First-principles data

rev-vdW-DF2 run on reaction Ru(C6H6)(tmm)* → Ru(CH2C(CH)CH2)(C6H6)* + H* on Ru(0001) precovered with 7.5 CO per nm², 1.59 nm² cell, tmm: trimethylenemethane (remark: this method missed its lab check on clean surfaces' barriers; any barrier to entering the layer is left out) finished: ETS − E(gas-phase reactant) = -1.49 eV